Computed values

1. Ti2Hf4SiGeO16 in Pmmm, No. 47: MACE-MPA-0 (machine-learned potential) shear modulus (Hill average) 106.2 GPa, Young's modulus (Hill average) 272.4 GPa, highest zone-centre vibration of the computed cell 784.6 cm⁻¹, Poisson's ratio (Hill average) 0.282, longitudinal speed of sound in a polycrystal 6.969 km/s, transverse speed of sound in a polycrystal 3.840 km/s